Computed values

Crystal, Method, Remark, Result
hafnium(0001) (P63/mmc) on top of BST50(100) (I4mm) [perovskite (110)], r2SCAN+rVV10, this method failed a lab check: work of separation, ideal work of separation 2.75 J/m^2
lead selenide (100) (Fm-3m) on top of sodium hydride (100) (Fm-3m), r2SCAN+rVV10, -, ideal work of separation 0.34 J/m^2; shortest nearest-neighbor distance across the interface 2.30 Å; dipole potential step across the interface 0.59 eV
LaMg3(100) (Fm-3m) on top of yttrium scandate (100) (Pnma), r2SCAN+rVV10, this method failed a lab check: work of separation, ideal work of separation 1.34 J/m^2
"I-42d CuGaTe2(110) on I-42d CuAlTe2(110), fit 3", r2SCAN+rVV10, -, work of separation W_sep 0.37 J/m^2; distance between the closest film and substrate atoms 2.32 Å; potential energy step across the interfacial dipole layer -0.03 eV
rhenium(0001) on CuAl2-type ditantalum silicide (112), r2SCAN+rVV10, -, ideal work of separation 4.80 J/m^2; work of adhesion (capped at twice the metal surface energy) 4.80 J/m^2; angle of contact 60 °; equilibrium interface separation deq 2.04 Å
Pm-3m BaNbO3(100) on I-42m Cu2ZnSiTe4(001), r2SCAN+rVV10, this method failed a lab check: work of separation, ideal work of separation 1.07 J/m^2
K2HgO2(101) (I4/mmm) on top of aluminum nitride (11-20) (P63mc), r2SCAN+rVV10, -, ideal work of separation 1.15 J/m^2; shortest nearest-neighbor distance across the interface 1.83 Å; dipole potential step across the interface -4.01 eV
hafnium(0001) (P63/mmc) on top of bismuth selenide (0001) (R-3m), r2SCAN+rVV10, this method failed a lab check: work of separation, ideal work of separation 2.75 J/m^2